Compound  System  Method  Result
cubic dysprosium oxide  point defect Ce_Dy, Wyckoff 8a site, 6-fold coordinated by O, mean neighbour distance 2.28 Å  DFT (r2SCAN)  shortest Ce–O bond length, q = 0 2.38 Å; Ce dopant offset from the lattice site at q = 0 0.00 Å; shortest Ce–O bond length, q = -1 2.39 Å; Ce dopant offset from the lattice site at q = -1 0.11 Å
ferroelectric lithium tantalate  point defect Ce_Li  hybrid DFT (HSE06)  shortest Ce–O bond length, q = +3 2.14 Å; Ce dopant offset from the lattice site at q = +3 0.44 Å; shortest Ce–O bond length, q = +2 2.24 Å; Ce dopant offset from the lattice site at q = +2 0.51 Å; shortest Ce–O bond length, q = +1 2.24 Å; Ce dopant offset from the lattice site at q = +1 0.56 Å